Calculated properties

[an independent-particle absorption spectrum (r2SCAN, shifted to HSE06's gap)] tetragonal LaInW2O8 in I-4, #82: calculated height of the onset of absorption above the band gap = 0.20 eV, birefringence at 589 nm = 0.109, refractive index at 589 nm = 2.32
[an independent-particle absorption spectrum (r2SCAN, shifted to HSE06's gap)] trigonal GaAsHBr in P3m1, #156: calculated height of the onset of absorption above the band gap = 0.01 eV, birefringence at 589 nm = 0.664, refractive index at 589 nm = 2.70
[an independent-particle absorption spectrum (r2SCAN, shifted to HSE06's gap)] rhombohedral Cd2TiNbO6 in R-3, #148: calculated height of the onset of absorption above the band gap = 0.07 eV, birefringence at 589 nm = 0.008, refractive index at 589 nm = 2.25
[an independent-particle absorption spectrum (r2SCAN, shifted to HSE06's gap)] CuHgTeI in Pmma: calculated height of the onset of absorption above the band gap = 0.15 eV, birefringence at 589 nm = 0.720, refractive index at 589 nm = 3.23